With PET-OMat-S (machine-learned potential), we obtain for MnScC2 in #129 a bulk modulus of 198 GPa. Calculations on MnSe in #164 (-2% biaxial strain in the (0001) plane) with r²SCAN+rVV10 yield a largest spin moment on one atom of 4.236 μB, a median energy of the optical transitions of 5.301 eV, an energy relative to the unstrained cell of 4.790 meV/atom and a mean in-plane stress, positive in tension of -1.885 GPa. Calculations on RbZn4As3 in P4/mmm (-0.5% biaxial strain in the (001) plane) with MACE-MPA-0 (machine-learned potential) yield an energy relative to the unstrained cell of 0.237 meV/atom and a mean in-plane stress, positive in tension of -0.328 GPa. Calculations on rutile-type RuO2 (+2.25% shear strain between [100] and [001]) with OFR2 yield a density of states within about 0.2 eV of the Fermi level of 0.555 states/eV per atom, an energy relative to the unstrained cell of 1.852 meV/atom and a shear stress of 2.559 GPa.